At the hybrid DFT (HSE06) level, LuScCm<sub>2</sub>O<sub>6</sub> (space group C2/m, No. 12) shows a calculated least direct gap of 3.92 eV. At the hybrid DFT (HSE06) level, TiSbI<sub>3</sub>Cl<sub>4</sub> (space group R-3, No. 148) shows a calculated least direct gap of 2.35 eV. At the hybrid DFT (HSE06) level, AuGaTe2 (space group I-42d) shows a calculated least direct gap of 0.20 eV. According to r2SCAN+D4, Sb<sub>2</sub>O<sub>3</sub> (diantimony trioxide) (space group R3m, No. 160) has a calculated least direct gap of 2.74 eV. In the lab, Sb2O3 (orthorhombic, Pccn) shows an optical gap of 3.3 eV. At the hybrid DFT (HSE06) level, Nb<sub>3</sub>Sb<sub>2</sub>Te<sub>5</sub> (space group I-43m, No. 217) shows a calculated least direct gap of 1.49 eV. According to r2SCAN+U, CrRuF8 (space group P-1) has a calculated least direct gap of 0.15 eV. According to hybrid DFT (HSE06), rock-salt magnesium monosulfide (space group Fm-3m, No. 225) has a calculated least direct gap of 4.86 eV and a density of 2.67 g/cm³. When it is measured, the density is 2.68 g/cm³ (pycnometry). At the DFT (PBE) level, La<sub>2</sub>CuScS<sub>5</sub> (space group Cmc2<sub>1</sub>, No. 36) (NM calculation) shows a calculated least direct gap of 0.33 eV. At the HSEsol level, Tl<sub>2</sub>GeS<sub>3</sub> (space group P-1, No. 2) shows a calculated least direct gap of 2.42 eV, a density of 6.04 g/cm³ and an energy above competing phases of -4 meV/atom. Experiment gives it a density of 5.95 g/cm³ (triclinic, calculated from measured cell, X-ray). According to hybrid DFT (HSE06), Li<sub>7</sub>SbTe<sub>2</sub> (space group I4/mmm, No. 139) has a calculated least direct gap of 2.50 eV. According to hybrid DFT (HSE06), Pr<sub>4</sub>Lu<sub>2</sub>O<sub>9</sub> (space group C2/m, No. 12) (remark: 4f levels left out) has a calculated least direct gap of 5.06 eV. According to hybrid DFT (HSE06), AgIrO2 (space group R-3m) has a calculated least direct gap of 2.01 eV and a density of 10.43 g/cm³. At the hybrid DFT (HSE06) level, Cu<sub>2</sub>CdCl<sub>4</sub> (space group I-4, No. 82) shows a calculated least direct gap of 2.48 eV. According to hybrid DFT (HSE06), CaGeO<sub>3</sub> (calcium metagermanate) (space group Cmcm, No. 63) has a calculated least direct gap of 4.97 eV and a density of 3.69 g/cm³. In experiments on CaGeO3 (perovskite, Pnma), the density is 5.17 g/cm³. At the hybrid DFT (HSE06) level, kyawthuite (bismuth antimonate) shows a calculated least direct gap of 4.57 eV. According to hybrid DFT (HSE06), SnI<sub>3</sub> (space group R-3, No. 148) has a calculated least direct gap of 1.03 eV. According to hybrid DFT (HSE06), CsPO<sub>3</sub> (caesium metaphosphate) (space group Pca2<sub>1</sub>, No. 29) has a calculated least direct gap of 6.85 eV. At the r2SCAN+U level, Ca<sub>2</sub>FeO<sub>3</sub>Cl<sub>2</sub> (space group C2/m, No. 12) shows a calculated least direct gap of 0.75 eV. According to DFT (PBE), BaSrCr<sub>2</sub>Se<sub>4</sub> (space group Pmmn, No. 59) has a calculated least direct gap of 0.96 eV. At the hybrid DFT (HSE06) level, CsKNb2Se6 (space group Cm) shows a calculated least direct gap of 0.29 eV. At the hybrid DFT (HSE06) level, TlGaS<sub>2</sub> (thallium thiogallate) (space group I4/mcm, No. 140) shows a calculated least direct gap of 1.22 eV. As measured, TlGaS2 (monoclinic, C2/c) has a smallest direct gap of 2.62 eV (single crystal, low temperature, exciton peak plus estimated exciton binding energy, exciton absorption). According to DFT (r2SCAN), Li<sub>4</sub>CuHgO<sub>4</sub> (space group Pmm2, No. 25) has a calculated least direct gap of 1.59 eV. At the hybrid DFT (HSE06) level, Ba<sub>3</sub>B<sub>4</sub>O<sub>8</sub>Cl<sub>2</sub> (space group P2/c, No. 13) shows a calculated least direct gap of 5.96 eV. According to hybrid DFT (HSE06), AgMn2FeSe4 (space group P-42m) has a calculated least direct gap of 1.84 eV.